Simulation summary

a free-standing (0001) film of 6 cation layers cut from wurtzite (P63mc) ZnO, 2×2 cell, with 1 × (O²⁻ added on the positive face and O²⁻ taken off on the negative face) per 36 Å² cell
functional: r2SCAN+rVV10
remark: not checked against measurements
surface stress along the cell's 6.46 Å edge (positive if tensile): 0.33 N/m
surface stress perpendicular to the cell's 6.46 Å edge (positive if tensile): 0.33 N/m
magnitude of the shear surface stress along the cell's 6.46 Å edge: 0.00 N/m